Simulation summary

| crystal | space group | system | method | remark | result |
|---|---|---|---|---|---|
| In6PSb5 | C2 | (100) surface, 13.6 Å film | MS-PBEl | - | EA 3.99 eV |
| CsAgPSe3 | P21/c | point defect S_P, 1 in 4 | r2SCAN meta-GGA | - | net spin magnetisation per cell 1 μB; maximum local spin moment 0.451 μB |
| Hf5Fe4Pd | P4/mmm | (101) surface, 6.0 Å film | r2SCAN meta-GGA | - | electronic density of states near the Fermi level (within about 0.2 eV) 0.683 states/eV per atom |
| Ni3AuSb8 | R-3 | (0001) surface, 3.6 Å film | r2SCAN meta-GGA | - | computed band gap 0.00 eV |
| TaNb2ReS8 | Imm2 | point defect Se_S (site 3 of 4), 1 in 16 | rev-vdW-DF2 | doubtful: the cells may differ in a second way, such as a distortion that only some of them made, so their differences needn't come from the stated change | electronic density of states near the Fermi level (within about 0.4 eV) 0.373 states/eV per atom |
| InSb2S4F | C2/m | - | SevenNet-0+D3(BJ) (machine-learned potential) | - | mean atomic volume 22.0 Å^3/atom |
| MgRh2Zn3Si2 | P3m1 | point defect V_Si^0 (site 1 of 2), 32-atom cell | HSE12s | - | electronic density of states near the Fermi level (within about 0.4 eV) 0.224 states/eV per atom |
| Hf2VTe6 | P-1 | point defect Cr_V, 1 in 4 | HISS | - | net spin magnetisation per cell 7.763 μB; maximum local spin moment 3.517 μB |